At the r²SCAN level, InTi2Hf [Pmmm] shows a density of states N(E) averaged over approximately EF ± 0.2 eV of 1.235 states/eV per atom, an average Fermi velocity of 2.297 10⁵ m/s, an intraband plasma frequency ωp (isotropic average) of 3.761 eV and a (ρλ)_avg over directions of 10.72 10⁻¹⁶ Ω m².
According to HSE, AlGa4NSb4 [R3m] has a density of states N(E) averaged over approximately EF ± 0.2 eV of 0.091 states/eV per atom.
According to GGA-PBEsol, SnTiCu [P6_3mc] has a density of states N(E) averaged over approximately EF ± 0.2 eV of 0.534 states/eV per atom, an intraband plasma frequency ωp (isotropic average) of 2.568 eV, a free-carrier plasma energy in the ab plane of 1.600 eV, a c-axis Drude plasma frequency of 3.830 eV, a (ρλ)_avg over directions of 23.41 10⁻¹⁶ Ω m² and a bulk resistivity × MFP, basal plane of 56.14 10⁻¹⁶ Ω m².
According to GGA-PBEsol, YAu2 [I4/mmm] has a density of states N(E) averaged over approximately EF ± 0.2 eV of 0.357 states/eV per atom, an average Fermi velocity of 6.636 10⁵ m/s, an intraband plasma frequency ωp (isotropic average) of 4.864 eV, a free-carrier plasma energy in the ab plane of 4.838 eV, a c-axis Drude plasma frequency of 4.915 eV and a (ρλ)_avg over directions of 15.49 10⁻¹⁶ Ω m².